r2SCAN, against HSE06's band edges run on CaPbAlNbO6 (R3), N on O's site finished: donor ionisation energy (E_C − E_D) = 2.98 eV, acceptor level above the VBM = 1.02 eV, energy depth of the deepest N-related level = 1.02 eV